When calcite-type vanadium borate (R-3c) is calculated with HSE06, the theoretical band gap E$_{g}$ is 2.81 eV.
We ran HSE06 on the calcium aluminum tin oxide Ca$_{2}$Al$_{2}$Sn$_{2}$O$_{9}$ (Pbcn) and found that its theoretical band gap E$_{g}$ is 4.84 eV.
When barium orthothiophosphate (P-3m1) is calculated with HSE06, the theoretical band gap E$_{g}$ is 3.11 eV.
We ran HSE06 on PbCdGeAsP (P1) and found that its theoretical band gap E$_{g}$ is 0.00 eV.
In the lab, RuAsP (phase not stated) shows an optical gap of 0.8 eV (298 K, approximate, sintered powder, diffuse reflectance). When RuAsP (P2/m) is calculated with HSE06, the theoretical band gap E$_{g}$ is 0.68 eV.
We ran DD-r²SCANH with spin-orbit coupling on Be$_{2}$GeSiAs$_{4}$ (I-4) and found that its theoretical band gap E$_{g}$ is 1.19 eV.
We ran r²SCAN0 on Y4Al2O9 (P21/c) and found that its theoretical band gap E$_{g}$ is 7.17 eV.
We ran r²SCAN+U on the lanthanum magnesium nickel oxide La$_{2}$MgNiO$_{6}$ (C2/m) and found that its theoretical band gap E$_{g}$ is 1.63 eV.
We ran HSE06+D3 on IrTe$_{6}$I$_{3}$ (R-3c) and found that its theoretical band gap E$_{g}$ is 1.28 eV.
We ran HSE06 on MnN (R3m) and found that its theoretical band gap E$_{g}$ is 0.00 eV.
We ran HSE06 on In$_{6}$Si$_{2}$O$_{7}$ (P-3) and found that its theoretical band gap E$_{g}$ is 0.79 eV.
We ran evGW0 on CuPt-ordered AlGaAs$_{2}$ and found that its theoretical band gap E$_{g}$ is 2.01 eV.